Calculations on Mn_V in tetragonal scheelite BiVO₄ (1 in 4) with TPSSh yield a calculated widest gap near the Fermi level of 2.211 eV, a calculated gap between filled and empty levels of 2.211 eV, a net spin moment of the cell of 2 μB and a largest spin moment on one atom of 1.645 μB.
With optB88-vdW, we obtain for ordered Ga₀.₇₅Al₀.₂₅As in Cm a calculated widest gap near the Fermi level of 0.560 eV and a calculated gap between filled and empty levels of 0.560 eV. In experiments on Ga0.75Al0.25As (alloy, F-43m), the band gap is 1.81 eV (film, 300 K, direct, reflectivity).
With HISS, we obtain for In_Ga (site 1 of 2) in ordered Hf₀.₅Ti₀.₅FeIrGa in P-4m2 (1 in 8) a calculated widest gap near the Fermi level of 1.717 eV and a calculated gap between filled and empty levels of 1.717 eV.
With DD-RSH-CAM, we obtain for Cu₂MoTe₄ in I-4 a calculated widest gap near the Fermi level of 0.866 eV and a calculated gap between filled and empty levels of 0.866 eV.
Calculations on β-Ga₂Se₃ in Cc with DFT (PBEsol) yield a calculated widest gap near the Fermi level of 1.078 eV and a calculated gap between filled and empty levels of 1.078 eV. Measurements on it find a band gap of 2.04 eV (β, 77 K, indirect, electroabsorption).
With HSE06 hybrid DFT, we obtain for SiGe in Pmma a calculated widest gap near the Fermi level of 0.917 eV and a calculated gap between filled and empty levels of 0.917 eV. Experiment gives Si0.5Ge0.5 (alloy, amorphous) an optical gap of 1.45 eV (film, hydrogenated a-Si,Ge:H, about 50 at.% Ge, glow discharge, Tauc plot).
Calculations on SnTeS₄ in Pmn2₁ with HSE06+D3(BJ) yield a calculated widest gap near the Fermi level of 1.180 eV and a calculated gap between filled and empty levels of 1.180 eV.
Calculations on Te substituting for S (site 3 of 8) in Cd5Hg3S8 in P3m1 (1 in 24) with HSE06 hybrid DFT (remark: doubtful) yield a calculated widest gap near the Fermi level of 1.012 eV.
With HSE06 hybrid DFT, we obtain for Hf₃N₄ in C2/m a calculated widest gap near the Fermi level of 1.892 eV and a calculated gap between filled and empty levels of 1.892 eV. When Hf3N4 (cubic (c-Hf3N4), I-43d) is measured, the band gap is 1.8 eV.
With HSE06 hybrid DFT, we obtain for Na₂LiScCl₆ in R3 a calculated widest gap near the Fermi level of 5.689 eV and a calculated gap between filled and empty levels of 5.689 eV.
With HSE06+D3(BJ), we obtain for Sc₂I₃ in C2/m a calculated widest gap near the Fermi level of 0.881 eV and a calculated gap between filled and empty levels of 0.881 eV.
Calculations on In_Hg in HgF₂ in Fm-3m (1 in 16) with r²SCAN+D3(BJ)-ATM yield a calculated widest gap near the Fermi level of 1.477 eV and a calculated gap between filled and empty levels of 0.000 eV.